DFT results

monoclinic ZrBaAs$_2$O$_8$ (C2/m) | DFT (r2SCAN) | heat of formation: -2.43 eV atom⁻¹
tetragonal Al$_2$B$_3$N$_5$ (I-4m2), (100) biaxial strain, ε = -2% | PET-MAD-S 1.6 (machine-learned potential) | mean atomic volume: 7.3 A^3/atom